N2Na2Ti in P4/nmm, no. 129 | r²SCAN | theoretical smallest direct gap 1.40 eV
Cu2HfLi2S4 in P222, no. 16 | PBE | theoretical smallest direct gap 2.25 eV
AsCl3O in Pnma, no. 62 | r2SCAN+D4 | theoretical smallest direct gap 3.34 eV
Cl3LiV in P-31m, no. 162 | r2SCAN+U+rVV10 | theoretical smallest direct gap 3.24 eV
CoF4Rb in P4/mbm, no. 127 | HSE06 | theoretical smallest direct gap 4.23 eV | density 3.96 g/cc
Li2SrCaH6 in Fm-3m | HSE06 | theoretical smallest direct gap 2.49 eV
Gd2CICl in P3m1 | r2SCAN+rVV10 | theoretical smallest direct gap 0.78 eV
Cu2O3Sr in Cmmm, no. 65 | HSE06 | theoretical smallest direct gap 3.50 eV | density 5.46 g/cc
BrCl4CsTh in P21/c, no. 14 | r2SCAN+rVV10 | theoretical smallest direct gap 4.34 eV
Cs2F4LiNa in Amm2, no. 38 | r2SCAN0 | theoretical smallest direct gap 9.09 eV | density 4.10 g/cc | E_compound − E_competing phases 65 meV per atom
ClO4SSc in C2/c, no. 15 | HSE06 | theoretical smallest direct gap 5.95 eV
Na2PdS2 in Cmc21, no. 36 | HSE06 | theoretical smallest direct gap 2.58 eV
rhombohedral AlNdO3 | r²SCAN (remark: 4f levels left out) | theoretical smallest direct gap 4.81 eV
Na6O5Pb in I4mm, no. 107 | HSE06 | theoretical smallest direct gap 2.79 eV | density 4.30 g/cc | E_compound − E_competing phases -6 meV per atom
CrLiN2 in I-42d, no. 122 | HSE06 | theoretical smallest direct gap 0.63 eV
AuKTe in P63/mmc, no. 194 | HSE06+D3 | theoretical smallest direct gap 0.14 eV | density 7.03 g/cc